Calculated properties

the yttrium aluminum sulfide YAlS3 [Ama2, No. 40] was studied in r²SCAN+rVV10 (remark: elastically unstable), where its 11 component of the elastic stiffness tensor in Voigt notation equals 101 GPa, its 12 component of the elastic stiffness tensor in Voigt notation equals 15.1 GPa, its 13 component of the elastic stiffness tensor in Voigt notation equals 21.2 GPa, its 22 component of the elastic stiffness tensor in Voigt notation equals 24.5 GPa, its 23 component of the elastic stiffness tensor in Voigt notation equals 6.9 GPa and its 33 component of the elastic stiffness tensor in Voigt notation equals 76.4 GPa.
Within r²SCAN+rVV10, the yttrium nitride Y2N [P-3m1, No. 164] is found to have an Y 4d PDOS at E_F (states/eV/Y atom) of 0.57 and a N 2p PDOS at E_F (states/eV/N atom) of 0.058.